diffusion of Ti along the Cu(111)–TaN(0001) coincidence boundary, with N-terminated WC-type TaN, 4:3 lattice match, 30° rotation, strains of -0.6% and -0.6% in TaN / r2SCAN (remark: this method missed its lab check; an idealized interface; may depend on the cell's width) / interstitial or interstitialcy Ti defect energy, with the most stable Ti state there as zero 2.83 eV
Ti diffusion along the coincidence interface of Ru(0001) with O-terminated α-quartz SiO2(0001), 13:4 lattice match, 13.9° rotation, strains of -0.9% and -0.9% in SiO2 / PBEsol (remark: the same calculation in r2SCAN missed its lab check; an idealized interface; may depend on the cell's width; metastable, as the host can rebuild around the defect) / interstitial or interstitialcy Ti defect energy, with the most stable Ti state there as zero 0.00 eV